{"compound": "amorphous InGaZnO₄ with a low mass density of 4.75 g cm⁻³", "system": "Ga atom (bonded to 4 O; 3.94 Å from the defect) at interstitial H (charge +1; as a hydroxyl; nearest metals Ga at 2.5 Å, Ga at 2.7 Å, In at 2.8 Å, Ga at 3.3 Å and Ga at 3.9 Å)", "method": "DFT (r2SCAN)", "remark": "such values missed their lab check; a learned potential made the glass; includes a lasting rearrangement of the glass", "quadrupole coupling C_Q of ⁷¹Ga [MHz]": 13.4, "field-gradient asymmetry η": 0.54}